DFT results

rev-vdW-DF2 gives Ru(CH2CHCHCH2)(PhEt) adsorbed on Ru(10-15) (PhEt: ethylbenzene) a vibrational zero-point energy change accompanying adsorption of -0.17 eV, a Bader charge on the adsorbate (net) of -0.54 e, a work function shift on adsorption at 1 adsorbate per 1.69 nm² of -0.80 eV and a highest harmonic vibrational frequency of the adsorbate of 3092 1/cm. rev-vdW-DF2 predicts that BH2F adsorbed on Ir(211) (remark: a bond is so stretched that an adsorbate may be little more than its pieces; some starts fell apart, so it may be short-lived) has a vibrational zero-point energy change accompanying adsorption of -0.02 eV, a Bader charge on the adsorbate (net) of -0.07 e, a work function shift on adsorption at 1 adsorbate per 1.09 nm² of 0.08 eV and a highest harmonic vibrational frequency of the adsorbate of 2457 1/cm. rev-vdW-DF2 predicts that SiH3F adsorbed on Ni/Si-terminated NiSi(111) has a vibrational zero-point energy change accompanying adsorption of 0.01 eV, a Bader charge on the adsorbate (net) of -0.04 e, a work function shift on adsorption at 1 adsorbate per 1.16 nm² of 0.21 eV and a highest harmonic vibrational frequency of the adsorbate of 2192 1/cm. rev-vdW-DF2 gives AlH2(N(CH3)2)/Mo(110) a vibrational zero-point energy change accompanying adsorption of 0.02 eV, a Bader charge on the adsorbate (net) of -0.25 e, a work function shift on adsorption at 1 adsorbate per 1.12 nm² of -0.77 eV and a highest harmonic vibrational frequency of the adsorbate of 2985 1/cm.